DFT results

We ran HSE06 on a Ba–vacancy defect pair (BaHf–VO) in monoclinic hafnium oxide (charge -3, spin 1/2, on the O site with 3 Hf at a mean 2.08 Å, about C1 symmetry, nucleus: O with 4 Hf at 2.11 to 2.41 Å, 2.41 Å from the atom with the most spin) and found that its principal ¹⁷O hyperfine value (smallest in size) is -6.00 MHz, its principal ¹⁷O hyperfine value (middle in size) is -6.40 MHz, its principal ¹⁷O hyperfine value (largest in size) is -9.68 MHz and its core-polarization part of the isotropic ¹⁷O hyperfine coupling is 0.70 MHz.
We ran rev-vdW-DF2 on the reaction Ru(Me-amd)(CO)* → Ru(CO)* + Me-amd* on Ru(10-15) precovered with 11.8 O per nm² (1.35 nm² cell, Me-amd: N,N'-dimethylacetamidinate) (remark: this method missed its lab check on clean surfaces' barriers; the saddle has no imaginary mode on a rigid slab; the search may have missed a lower arrangement of the layer; DFT didn't follow the whole path; it binds differently on the clean surface) and found that its energy of the transition state less that on the clean surface, both relative to the gas is 3.26 eV.
We ran ωB97X-D3(BJ) on the transition state of the gas-phase ligand exchange SiHCl3 + SiF4 → SiCl3F + SiHF3 (singlet path) and found that its Si-H distance (forming bond) is 1.61 Å and its Si-H Mayer bond order (forming bond) is 0.50.
When Si–H bond breaking in the native-oxide-on-silicon model Si(OSiH3)2(SiH3)–H by the OH⁻ anion and N(CH3)4⁺ cation in aqueous solution (with 3 extra water molecules treated explicitly, 1 mol L⁻¹ preassembled etchant, via an associative pathway) is calculated with PBE0-D3(BJ)/SMD//B3LYP-D4 (remark: this method missed its lab check; the change with temperature is unreliable), the log10 of the Eyring rate per bond in s⁻¹ (80 °C, 1 mol/L of preassociated etchant) is 6.1.
We ran PBEsol ΔSCF on r2SCAN+rVV10 geometries on a Cl atom (in Cl4Ta; bonded to Ta; one of 2 alike) of reacted TaCl5 (split into Cl4Ta (on In and O) and Cl (on In)) on uncovered (111) face of In2O3 in its bixbyite form (0.56 nm⁻² coverage) (remark: not checked against measurements; other products may be lower) and found that its core-level Cl 2p3/2 binding-energy shift (relative to Cl bonded to Ta in gaseous TaCl5, a mean over 5 such atoms) is -2.10 eV.
We ran RPBE//r2SCAN+rVV10 on the etch reaction MgO(s) + 2 HCl(g) + N2H4(g) → MgCl2(N2H4)(g) + H2O(g) of bulk MgO in Fm-3m (remark: only r2SCAN+rVV10 has a lab check's verdict) and found that its overall reaction energy per atom removed is -0.48 eV.
When the aqueous conversion of [Mo(C2H4NO2)(H2O)4]²⁺ (octahedral, quartet, ligand bound by 1 amine N and 1 carboxyl O) to [Mo(C2H5NO2)(OH)(H2O)4]²⁺ (octahedral, quartet, ligand bound by 1 carboxyl O, protonated at amine N) (balanced by liquid water; ligand, in any protonation state: glycinate) is calculated with r2SCAN-D4/SMD//B3LYP-D4 with no outer waters (remark: not checked against measurements), the standard Gibbs energy change at 25 °C is 4.6 kJ/mol.
We ran PBEsol on P21/c ZrO2 with 12.5% of the cations replaced by Pr, charge-balanced by O vacancies at 3.12% site concentration (fully relaxed Zr28Pr4O62 supercell, one special quasi-random structure) (remark: not checked against measurements) and found that its mean optical permittivity is 5.17.
When a substrate-free HfO2 film 6 cation layers thick, cut parallel to the (-111) plane of the monoclinic P21/c crystal (clean film with 2 Al on the Hf sublattice and 1 O vacancy per cell (A = 44 Å²), Al in the cation layer nearest the vacuum) is calculated with r2SCAN+rVV10 (remark: not checked against measurements), the mean change on doping in the bond vectors of cation layer 1 (counted from the face near the dopants) is 0.81 Å, the mean change on doping in the bond vectors of cation layer 2 (counted from the face near the dopants) is 0.12 Å, the mean change on doping in the bond vectors of cation layer 3 (counted from the face near the dopants) is 0.03 Å, the mean change on doping in the bond vectors of cation layer 4 (counted from the face near the dopants) is 0.02 Å, the mean change on doping in the bond vectors of cation layer 5 (counted from the face near the dopants) is 0.01 Å and the mean change on doping in the bond vectors of cation layer 6 (counted from the face near the dopants) is 0.01 Å.
When a La–P defect pair (LaHf–PSi) in zircon-type hafnium silicate (charge -1, spin 1/2, about C1 symmetry, nucleus: Hf with 8 O at 2.11 to 2.27 Å, 3.68 Å from the atom with the most spin) is calculated with HSE06 (remark: this charge is never the stable one), the net spin on the atom (in its Voronoi cell) is 0.007 electrons and the net d spin on the atom (in its PAW sphere) is 0.006 electrons.
When the surface reaction cyclo[C(CHCHO)CHCHCHCH](ads) → cyclo[C(CHCO)CHCHCHCH](ads) + H(ads) on Rh(100) is calculated with r2SCAN+rVV10//rev-vdW-DF2 (remark: the same calculation in rev-vdW-DF2 missed its lab check), the activation barrier from the adsorbed reactant is 0.54 eV and the energy of the transition state relative to the gas-phase reactant is -5.06 eV.
When substitutional Al on the Ti site (AlTi) in rutile (titanium dioxide) (spin-polarized, total moment 1 μB at charge state 0 and 0 μB at charge state -1) is calculated with DD-r2SCAN + one-dimensional multiphonon theory with HSE06 coupling (remark: depends on the cell's size; the host also self-traps holes; from an extrapolated curve; other routes probably dominate; such values missed their lab check badly, and real capture can be far faster), the direct multiphonon capture cross-section at 300 K (hole capture at charge -1) is 1.2e-15 cm².
We ran PBE0-D3(BJ) on r2SCAN+rVV10 geometries on the reaction Ga-O + HBr → Ga-Br + H-O of one molecule with one Ga-O bond in Ga2O3 glass (attack on the Ga of an GaO5 unit at one 1.96 Å bond chosen for a low saddle point, leaving O shared by 3 Ga at 95° and 106° to that bond) (remark: a learned potential made the glass) and found that its calculated gap of the cell at Γ (before the molecule comes) is 4.38 eV.
We ran transition-state theory on PBEsol on Ni/V(110), single adatom at a close-packed step (remark: the same calculation in r2SCAN+rVV10 missed its lab check on barriers; the adatom is metastable, as it's lower once it enters or rearranges the surface) and found that its rate per path of hopping on the terrace (25 °C) is 7.3e+06 s⁻¹, its rate per path of hopping on the terrace (100 °C) is 9.2e+07 s⁻¹, its rate per path of hopping on the terrace (250 °C) is 1.6e+09 s⁻¹ and its rate per path of hopping on the terrace (400 °C) is 8e+09 s⁻¹.
When an In atom (bonded to 4 O; 3.88 Å from the defect) at interstitial H (charge +1; as a hydroxyl; nearest metals Ga at 2.5 Å, In at 2.6 Å, In at 2.9 Å, In at 3.0 Å and In at 3.1 Å) in amorphous In-Ga-O with In:Ga = 3:1 is calculated with HSE06 on r2SCAN geometries (remark: such values missed their lab check, which had only other elements; a learned potential made the glass), the quadrupole coupling C_Q of ¹¹⁵In is -262 MHz.
We ran r2SCAN on HSE06 geometries on a copper-on-boron substitution in B1 N1 in F4̄3m, No. 216 (charge +1, spin 3/2, about Td symmetry, nucleus: B with 4 N at 1.55 to 1.56 Å, 5.13 Å from the atom with the most spin, mean of 12 alike) (remark: in a test radical the isotropic part was over 25% off the all-electron value) and found that its isotropic ¹¹B hyperfine coupling a is 0.00 MHz and its axial ¹¹B hyperfine coupling b (A∥ = a + 2b) is 0.31 MHz.
We ran LAK on r2SCAN geometries on an O atom (bonded to 1 Ga and 2 Zn; 3.22 Å from the defect) at interstitial H (charge -1; as a hydroxyl; nearest metals Ga at 2.4 Å, Ga at 2.5 Å, Zn at 2.8 Å, Ga at 2.8 Å and Zn at 3.3 Å) in amorphous Ga-Zn-O with Ga:Zn = 1:2 (remark: such values missed their lab check; a learned potential made the glass; it may ionize in a larger cell; metals trap two of the electrons, and in HSE06 such forms are almost never as stable as charge +1; includes a lasting rearrangement of the glass) and found that its quadrupole coupling C_Q of ¹⁷O is 4.32 MHz.
When a Si dangling bond (backed by two Si and one Ge) with added F near the interface of nitrided SiO2 on Si0.75Ge0.25(110) strained to Si (z = 1.0 Å into Si0.75Ge0.25, with z = 0 at interface 2) is calculated with HISS (remark: one site in one model; shallow levels aren't counted; a lower structure may be missing), the stable charge across the gap of Si0.75Ge0.25 is 0.00 e.
We ran r2SCAN+rVV10 on a gain peak (mostly the O-H stretch of hydrogen-bonded OH bonded to Si) in the infrared difference spectrum (after less before, reacting groups only, field normal to the surface, 20 cm-1 line width) of the step O-Hf(C5H5)(NMe2)(OH)* + H2O → O-Hf(C5H5)(OH)2* + HNMe2 (earlier: HfCp(NMe2)3 binds at O-H and loses NMe2 as HNMe2, then H2O replaces the grafted group's NMe2 with OH, releasing HNMe2) on hydroxylated (101) face of α-cristobalite SiO2 with 4.9 OH nm⁻² present as single silanols (cell area 1.6 nm²) (remark: such values missed their lab check in r2SCAN+rVV10; the product may have lower forms) and found that its harmonic wavenumber is 3374 cm-1.
When the etch step (*Ge)GeH3 + HCl(g) → *GeH + GeH3Cl(g) (HCl breaking the last Ge-Ge back bond) on Ge(111), with one H on each top Ge atom (1.25 nm² cell) is calculated with rev-vdW-DF2//r2SCAN+rVV10 (remark: not checked against measurements), the adsorption energy before reaction (negative if bound) is -0.12 eV, the reaction energy (from the separated reactants to the separated products) is -0.02 eV, the reaction energy (from the separated reactants to the adsorbed products, before desorption) is -0.23 eV and the desorption energy of the gaseous product is 0.21 eV.
When a Zn vacancy with added H near the interface of amorphous Al2O3 on ZnO(11-20) (z = 2.3 Å into ZnO, with z = 0 at interface 1) is calculated with HSE06 (remark: one site in one model), the net spin moment (charge state 0) is 1 μB, the length of the H atom's shortest bond, to O (charge state 0) is 0.971 Å, the intrinsic atomic orbital (IAO) charge of the H atom (charge state 0) is 0.40 e and the largest Hirshfeld spin of one atom, on O (charge state 0) is 0.57 μB.
We ran r2SCAN molecular dynamics on one impact of a neutral 15 eV Ar atom on GaN(0001), with three Cl for every four top Ga atoms (incident along the normal, aimed at a point 0.1 Å from the highest atom, which is Cl, on a line that passes 0.13 Å from Cl 2.1 Å above the top and 0.40 Å from Ga at the top, slab at 0 K, at the moment of the greatest force on the projectile) (remark: the total energy wasn't well conserved; one trajectory, not a mean) and found that its kinetic energy of the projectile is 3.23 eV.
We ran r2SCAN ΔSCF on r2SCAN+rVV10 geometries on a C atom (bonded to O and S, and to O of the surface) of intact adsorbed COS on bare α-Al2O3(0001) (coverage 0.73 per nm²) (remark: not checked against measurements; less sure, as electrons probably drifted into a level that the hole pulls down) and found that its core-level C 1s binding-energy shift (relative to C bonded to O and S in gaseous COS) is -0.85 eV and its final-state (screening) part of the C 1s shift (relative to C bonded to O and S in gaseous COS) is -1.83 eV.
When Ga_Si near the Si3N4/Al0.25Ga0.75N polar-face interfaces (3.7 Å into the amorphous Si3N4 from interface 2, the N face, (000-1), of Al0.25Ga0.75N against Si3N4, at a site bonded to 4 N, Fermi level at the VBM of Al0.25Ga0.75N, against α-Ga and Si) is calculated with HSE06 (remark: one site in one model; a hybrid's energy for a metal is a doubtful reference; not checked against measurements), the formation energy (charge -1) is 3.01 eV.